{"formula": "bare Co(0001)", "case": "surface Co atom (bonded to 9 Co, and to O of the adsorbate; 0.1 Å above the adsorbate-free surface's top heavy atom) beside intact adsorbed H2O2, coverage 1.19 per nm²", "xc": "PBEsol ΔSCF on r2SCAN+rVV10 geometries", "remark": "at best metastable, as a reacted form is lower; about the mean of a spin-split line", "ΔEB(Co 2p3/2) relative to the substrate line [eV]": -0.11}
{"formula": "Mo(110), with half a layer of O in threefold hollows (2×1)", "case": "Co atom (in C12H10Co2O6; bonded to 6 C and Co) of reacted dicobalt hexacarbonyl tert-butylacetylene (rearranged), coverage 0.55 per nm²", "xc": "r2SCAN ΔSCF on r2SCAN+rVV10 geometries", "remark": "not checked against measurements; other products may be lower; less sure for a transition metal in a compound", "core-level Co 2p3/2 binding-energy shift (relative to Co bonded to 5 C and Co in gaseous CCTBA, after adding the adsorbate-free surface's work function) [eV]": -1.26, "initial-state part of the Co 2p3/2 shift (relative to Co bonded to 5 C and Co in gaseous CCTBA, after adding the adsorbate-free surface's work function) [eV]": 0.68, "final-state (screening) part of the Co 2p3/2 shift (relative to Co bonded to 5 C and Co in gaseous CCTBA, after adding the adsorbate-free surface's work function) [eV]": -1.94}
{"formula": "uncovered (111) face of CoSi2 with a terminal silicon–cobalt–silicon trilayer", "case": "surface Co atom (bonded to 7 Si, and to Br and Ti of the adsorbate; 0.3 Å below the adsorbate-free surface's top heavy atom) beside reacted TiBr4 (split into Br3Ti (on Co and Si) and Br (on Co and Si)), 0.91 nm⁻² coverage", "xc": "r2SCAN ΔSCF on r2SCAN+rVV10 geometries", "remark": "its lab check passed, but had no case like this; other products may be lower", "ΔEB(Co 2p3/2) relative to the substrate line [eV]": -0.09, "initial-state term of ΔEB(Co 2p3/2) relative to the substrate line [eV]": 0.14, "ΔBE_final(Co 2p3/2) vs. substrate peak [eV]": -0.23}
{"formula": "bare Ir(111)", "case": "Co atom (bonded to N and 3 C) of intact adsorbed Co(CO)3(NO), coverage 0.98 per nm²", "xc": "PBEsol ΔSCF on r2SCAN+rVV10 geometries", "remark": "not checked against measurements; at best metastable, as a reacted form is lower; less sure for a transition metal in a compound", "ΔBE(Co 2p3/2) vs. Co bonded to N and 3 C in Co(CO)3(NO)(g) (adsorbate-free surface work function added) [eV]": -2.92}